Computed values

At the Boltzmann equation in r²SCAN level, P$_{2}$S [Imm2, No. 44] (temperature: 300) shows a directionally averaged lattice thermal conductivity κ$_{L}$ at 300 K from the r2SCAN phonon BTE of 6.51 W/m·K.
At the r²SCAN, of the electrons alone, at long wavelengths level, K3Be2F7 [C2] shows a birefringence magnitude of 0.007 and a refractive index of 1.368.
At the HSE06+D3 level, NaZnAs [Pnma] shows a calculated direct band gap of 1.44 eV and a ρ$_{calc}$ of 4.96 g cm⁻³.
At the HSE06 level, Zn$_{2}$Al$_{3}$Sb$_{3}$Se$_{2}$ [Imm2, No. 44] shows an enthalpy of formation of -0.50 eV atom⁻¹.